## MgHf3Mn2 (space group P4/mmm)
DFT-r2SCAN results
nearest neighbours (Hf–Mn): 2.64 Å
nearest neighbours (Mg–Mg): 3.18 Å

## C2NOTi4 (space group R-3m)
DFT-r2SCAN results
nearest neighbours (Ti–C): 2.08 Å
nearest neighbours (Ti–N): 2.15 Å
nearest neighbours (Ti–O): 2.22 Å

## Cs2Hg2UCl6 (space group C2/m)
r²SCAN+rVV10 results
nearest neighbours (U–Cl): 2.63 Å
nearest neighbours (Hg–Cl): 3.32 Å
nearest neighbours (Cs–Cl): 3.47 Å

## C30H25BBr3N6Tl (space group R3)
r²SCAN+rVV10 results
nearest neighbours (C–H): 1.08 Å
nearest neighbours (B–H): 1.20 Å
nearest neighbours (C–N): 1.34 Å
nearest neighbours (C–C): 1.39 Å
nearest neighbours (C–Br): 1.88 Å
nearest neighbours (Tl–N): 2.59 Å

## Nb6CoRu (space group Pm-3)
DFT-r2SCAN results
nearest neighbours (Nb–Nb): 2.55 Å
nearest neighbours (Nb–Co): 2.86 Å
nearest neighbours (Nb–Ru): 2.86 Å

## intermetallic SrIrPt (space group Imma)
DFT-r2SCAN results
nearest neighbours (Ir–Ir): 2.68 Å
nearest neighbours (Ir–Pt): 2.75 Å
nearest neighbours (Sr–Pt): 3.17 Å

## intermetallic Sr2Rh2Zn15 (space group R-3m)
DFT-r2SCAN results
nearest neighbours (Zn–Zn): 2.52 Å
nearest neighbours (Rh–Zn): 2.72 Å
nearest neighbours (Sr–Rh): 3.09 Å

## PuSb (plutonium monoantimonide) (space group Fm-3m)
r²SCAN+rVV10 results
nearest neighbours (Pu–Sb): 3.16 Å

## CuI2SiY2 (space group P3m1)
r²SCAN+rVV10 results
nearest neighbours (Cu–Si): 2.36 Å
nearest neighbours (Y–Cu): 2.94 Å
nearest neighbours (Y–Si): 2.96 Å
nearest neighbours (Y–I): 3.12 Å

## C12H14Cl4N4O2Pt (space group P-1)
r²SCAN+rVV10 results
nearest neighbours (N–H): 1.01 Å
nearest neighbours (C–H): 1.08 Å
nearest neighbours (C–O): 1.24 Å
nearest neighbours (C–C): 1.38 Å
nearest neighbours (Pt–Cl): 2.31 Å

## ye'elimite (Ca4Al6O12(SO4)) (space group I-43m)
DFT-r2SCAN results
nearest neighbours (S–O): 1.48 Å
nearest neighbours (Al–O): 1.75 Å
nearest neighbours (Ca–O): 2.26 Å

## lanthanum nickel phosphide LaNi8P2 (space group C2/m)
DFT-r2SCAN results
nearest neighbours (Ni–P): 2.14 Å
nearest neighbours (La–Ni): 3.02 Å

## intermetallic Sc3Fe8Zn (space group R3m)
DFT-r2SCAN results
nearest neighbours (Fe–Fe): 2.44 Å
nearest neighbours (Sc–Fe): 2.83 Å
nearest neighbours (Fe–Zn): 2.86 Å

## potassium thallium rhodium fluoride K2TlRhF6 (space group Fm-3m)
DFT-r2SCAN results
nearest neighbours (Rh–F): 1.98 Å
nearest neighbours (Tl–F): 2.53 Å
nearest neighbours (K–F): 3.21 Å

## Y2Co5Ni5 (space group Pmmm)
DFT-r2SCAN results
nearest neighbours (Co–Co): 2.35 Å
nearest neighbours (Co–Ni): 2.41 Å
nearest neighbours (Y–Ni): 2.81 Å

## lithium plutonium iodide Li2PuI6 (space group P-31m)
r²SCAN+rVV10 results
nearest neighbours (Li–I): 2.98 Å
nearest neighbours (Pu–I): 3.00 Å

## Pb2ZnNpO6 (space group P21/c)
r²SCAN+U results
nearest neighbours (Np–O): 2.03 Å
nearest neighbours (Zn–O): 2.10 Å
nearest neighbours (Pb–O): 2.47 Å

## C26H18F8N4O8 (space group P-1)
r²SCAN+rVV10 results
nearest neighbours (C–C): 1.36 Å

## intermetallic Ti4AgIn5 (space group P4/mmm)
DFT-r2SCAN results
nearest neighbours (Ti–In): 2.99 Å
nearest neighbours (Ag–Ag): 3.00 Å
nearest neighbours (In–In): 3.00 Å

## C28H24CoN6O8 (space group P-1)
r²SCAN+rVV10 results
nearest neighbours (Co–O): 2.07 Å

## In5P3Te3 (space group Pmm2)
r²SCAN+rVV10 results
nearest neighbours (In–P): 2.55 Å
nearest neighbours (In–Te): 2.74 Å

## SrPdCr2O8 (space group P-3)
DFT-r2SCAN results
nearest neighbours (Cr–O): 1.62 Å
nearest neighbours (Pd–O): 2.13 Å
nearest neighbours (Sr–O): 2.66 Å

## rubidium uranium ruthenium oxide RbURuO6 (space group Imma)
DFT-r2SCAN results
nearest neighbours (Ru–O): 1.87 Å
nearest neighbours (U–O): 2.05 Å
nearest neighbours (Rb–O): 3.17 Å

## C8H7Cl2N3S (space group P-1)
r²SCAN+rVV10 results
nearest neighbours (H–N): 1.01 Å
nearest neighbours (C–H): 1.08 Å
nearest neighbours (C–N): 1.29 Å
nearest neighbours (C–C): 1.38 Å
nearest neighbours (C–S): 1.69 Å
nearest neighbours (C–Cl): 1.73 Å